Simulation summary

When As_S (site 3 of 6) in monoclinic Bi2 Ge3 S6 (space group Cm, No. 8) (1 in 18) is calculated with GAM (remark: doubtful: it includes the strain energy of another functional's geometry), the ΔE_sub is 0.3 eV. When F_B in tetragonal Cr₂B (1 in 8) is calculated with DFT (r2SCAN), the density of states within about 0.4 eV of the Fermi energy is 0.934 states/eV per atom. When the Heusler TiFe₂Ga (110) surface (6.1 Å film) is calculated with DFT (r2SCAN), the electron work function is 4.4 eV. When Cd substituting for Cu in MgCu2SnTe4 (space group P-42m) (25% Cd) is calculated with optB88-vdW, the density of states within about 0.4 eV of the Fermi energy is 0.233 states/eV per atom. We ran rev-vdW-DF2 on Ga_B in orthorhombic B2 Mo5 P1 (space group Fmmm, No. 69) (1 in 8) and found that its density of states within about 0.4 eV of the Fermi energy is 0.655 states/eV per atom. We ran hybrid DFT (HSE06) on the orthorhombic Al1 Ti3 Zn1 (110) surface (space group Cmcm, No. 63) (7.6 Å film) and found that its electron work function is 3.6 eV. We ran hybrid DFT (HSE06) on tetragonal Ga2 Ge1 Se1 (space group I4̄2d, No. 122) and found that its reciprocal of the direction-averaged inverse hole effective mass is 0.149 m_0. We ran hybrid DFT (HSE06) on Bi substituting for Pt in Sr2TiPtO6 (space group I4/m) (1 in 4) (remark: doubtful) and found that its cell spin magnetic moment is 0.500 μB and its maximum atom-resolved spin moment is 0.094 μB.